When a tantalum atom occupying a zirconium lattice site neighboring an yttrium atom occupying a zirconium lattice site in monoclinic ZrO2 (charge +1, spin 1/2, about C1 symmetry, nucleus: Zr with 7 O at 2.03 to 2.34 Å, 2.17 Å from the atom with the most spin) is calculated with PBEsol on HSE06 geometries, the quadrupolar coupling constant of ⁹¹Zr is 19.9 MHz and the atomic spin population (Voronoi partitioning) is -0.012 electrons.